rev-vdW-DF2 predicts that the reaction BOH* → OH* + B* on Mo(321) (remark: not checked against measurements) has a reaction energy at infinite separation of the adsorbed species of -0.31 eV.
r2SCAN+rVV10//rev-vdW-DF2 gives cyclo[C(CHCH)CCCHCH](ads) + O(ads) → cyclo[C(CHC)CCCHCH](ads) + OH(ads) on Ru(10-15) (remark: not checked against measurements) a reaction energy at infinite separation of the adsorbed species of 0.23 eV.
rev-vdW-DF2//r2SCAN+rVV10 gives the reaction Ru(EtCp)(NC4H4) → Ru(NC4H4)* + EtCp* (Ru(EtCp)(NC4H4) = (ethylcyclopentadienyl)(pyrrolyl)ruthenium) on bare copper(111) (surface cell area 0.88 nm²) (remark: not checked against measurements) a reaction energy from the separated reactants to the adsorbed products of -0.01 eV.
optB88-vdW//r2SCAN+rVV10 predicts that the reaction [C4H12NSi]* + Ru(PhEt)(Et-chd) → [C4H12NSi]Ru(PhEt)* + Et-chd (Ru(PhEt)(Et-chd) = (1-ethyl-1,4-cyclohexadiene)(ethylbenzene)ruthenium) at a full inhibitor layer of bis(dimethylamino)dimethylsilane (bound by SiMe2(NMe2)2 + H* → SiC4H12N* + C2H7N; 0.7 per nm²) on methylated a-SiO2 representing SiOCH, with surface densities of 2.8 nm⁻² for Si-CH3 and 1.4 nm⁻² for OH (surface cell area 1.45 nm²) (remark: not checked against measurements; one patch of a glass that a learned potential made; other bonds change too; the slab may have a lower form) has a reaction energy between isolated reactants and isolated products of 1.57 eV.
r2SCAN+rVV10//rev-vdW-DF2 gives breakdown of W(CH3)Br already adsorbed on tungsten (110) into WBr* and CH3* (remark: this method puts whole depositions too far uphill) a reaction energy at infinite separation of the adsorbed species of 0.07 eV.